crystal	system	theory	remark	result
the reaction cyclo[CCH2CH2CHCHCH2CH2CH]* + O* → cyclo[CCCH2CH2CHCHCH2CH2]* + OH* on Ru(0001)	-	rev-vdW-DF2	not checked against measurements	reaction energy (each species adsorbed separately) 0.17 eV
surface reaction CH<sub>3</sub>N(C)CH<sub>2</sub>C(CH<sub>2</sub>)O_ads → CH<sub>3</sub>N(C)CH<sub>2</sub>C(CH)O_ads + H_ads on single-crystal Ni(111)	-	optB88-vdW//rev-vdW-DF2	not checked against measurements	reaction energy (each species adsorbed separately) 0.08 eV
MoO<sub>2</sub>(NH)Cl<sub>2</sub>* + H* → MoO<sub>2</sub>(NH)Cl* + HCl* on the Mo/N-terminated β-Mo<sub>2</sub>N(001) surface	-	RPBE//rev-vdW-DF2	this method puts whole depositions too far uphill; the program warned about an electronic state	reaction energy (each species adsorbed separately) 0.88 eV
a-SiO<sub>2</sub> slab with 4.1 surface OH per nm²	reaction O-H* + RuCp2 → O-Ru(C5H5)* + CpH (RuCp2 = bis(cyclopentadienyl)ruthenium) at a full inhibitor layer of bis(dimethylamino)dimethylsilane (bound by SiMe2(NMe2)2 + H* → SiC4H12N* + C2H7N; 2.1 per nm²), 1.45 nm² periodic slab model	r2SCAN+rVV10	not checked against measurements; one patch of a glass that a learned potential made; the slab has a lower form	reaction energy (from the separated reactants to the adsorbed products) 1.06 eV
bare TiN(100)	reaction Ru(chd)(CO)3 → C9H7O3Ru* + H* (by C-H scission, on the surface's metal atoms; Ru(chd)(CO)3 = tricarbonyl(1,3-cyclohexadiene)ruthenium) at a full inhibitor layer of butanal (bound by butanal → C4H7O* + ½ H2; 5.6 per nm²), less one molecule per cell,, 1.78 nm² cell	r2SCAN+rVV10	not checked against measurements; a product has no bond to the surface, and might desorb	reaction energy (from the separated reactants to the adsorbed products) 1.32 eV
Mo(110) whose terrace holds 5.4 Cl atoms per nm²	etch step *MoCl4 + *Cl → MoCl5(g) (the Mo is an adatom, and takes Cl from the terrace), in-plane supercell area: 1.12 nm2	r2SCAN+rVV10	not checked against measurements; the open-shell product is less sure	reaction energy (to the separated products) 6.40 eV; desorption energy of the gaseous product 6.12 eV; desorption energy of the gaseous product (from its lowest adsorbed form found) 6.55 eV
clean Cu(111) surface	reaction RuCpEt(CO)2 → C9H9O2Ru* + H* (by C-H scission; RuCpEt(CO)2 = dicarbonyl(cyclopentadienyl)(ethyl)ruthenium), 0.88 nm² periodic slab model	optB88-vdW//r2SCAN+rVV10	not checked against measurements	reaction energy (from the separated reactants to the adsorbed products) -0.13 eV
(01-12) InF<sub>3</sub>	ligand transfer F* + Hacac → acac* + HF, which hands acac to a top In atom (originally bonded to 6 F), in-plane supercell area: 1.17 nm2	RPBE//r2SCAN+rVV10	not checked against measurements; the product has a lower form	reaction energy (from the separated reactants to the separated products) 1.20 eV; desorption energy of the gaseous product 0.70 eV
clean Ir(111) surface	reaction SiMe3(NMe2) → SiMe3* + NMe2* (SiMe3(NMe2) = (dimethylamino)trimethylsilane), 1.02 nm² periodic slab model	rev-vdW-DF2//r2SCAN+rVV10	not checked against measurements; a structure isn't fully relaxed	reaction energy (from the separated reactants to the adsorbed products, with the surface annealed) -1.41 eV
elementary step CH<sub>3</sub>CH(CH<sub>3</sub>)NCHCH* → CH<sub>3</sub>CH(CH<sub>3</sub>)N* + C<sub>2</sub>H<sub>2</sub>* on NiSi(111) with mixed Ni/Si termination	-	rev-vdW-DF2	not checked against measurements	reaction energy (each species adsorbed separately) -0.10 eV
SiClF<sub>3</sub>* → SiF<sub>3</sub>* + Cl* on the Si-terminated CoSi<sub>2</sub>(111) surface	-	RPBE//rev-vdW-DF2	not checked against measurements	reaction energy (each species adsorbed separately) -0.36 eV
Pt(111) clean surface	reaction MoO2Cl2 → MoO2Cl* + Cl* (dissociative adsorption), 1.07 nm² simulation cell	rev-vdW-DF2//r2SCAN+rVV10	not checked against measurements; its electronic state is in doubt	reaction energy (from the separated reactants to the product) -1.08 eV; reaction energy (from the separated reactants to the product, at the best site found) -1.35 eV